DFT results

| Compound | Space group | Theory | Remark | Incompressibility [GPa] |
|---|---|---|---|---|
| BaCaAu2P2 | P-3m1 | DFT-PBEsol | - | 72 |
| ScTiPt4Al2 | P4/mmm | MACE-MPA-0 (machine-learned potential) | doubtful: it relaxed to a cell whose proportions differ from the given one's by over 8% | 177 |
| BeCu2SiS4 | I-42m | DFT-PBEsol | - | 97 |
| NaGeAs | P63mc | DFT-PBEsol | - | 37 |
| MoAl4 | I4/m | MACE-MPA-0 (machine-learned potential) | doubtful: the cell is unstable against strain in DFT | 151 |
| Ta2WMoN4 | P3m1 | DFT-PBEsol | - | 375 |
| KInRuH6 | P312 | DFT (r2SCAN) | - | 42 |
| SrLa2Te2F4 | I4/mmm | DFT-PBEsol | - | 74 |
| Rb4Pd2SeS3 | Cm | MACE-MPA-0 (machine-learned potential) | - | 29 |
| YZr2Al | P4/mmm | hybrid DFT (HSE06) | - | 80 |
| TlGa3Al2Sb6 | P3m1 | DFT-PBEsol | - | 49 |
| CsKTe | R-3m | MACE-MPA-0 (machine-learned potential) | - | 11 |